Simulation summary

Crystal	Symmetry	Case	Theory	Remark	Result
HBiSe2O6	-	neutral vacancy on the Se sublattice (site 1 of 2) in a sheet, pure-element reservoirs, 30-atom supercell	DFT (r2SCAN)	-	energy of formation 3.47 eV
Al5Se8	-	(001)-oriented slab, roughly 10 Å in thickness, outermost Se sites occupied by Te	DFT (LDA)	-	vacuum work function 5.55 eV
(11-20)-oriented PbSnPo2 surface	R-3m, no. 166	film thickness 9.2 Å	hybrid DFT (HSE06)	-	electron affinity (EA) 3.87 eV
In2Al2PAs3	P-4m2	Sn substituting for P, 1 in 4	r2SCAN+rVV10	doubtful: the k-mesh, or the interpolation on it, may be too coarse	total magnetization of the cell 0.333 μB; max. atomic spin moment m_s 0.075 μB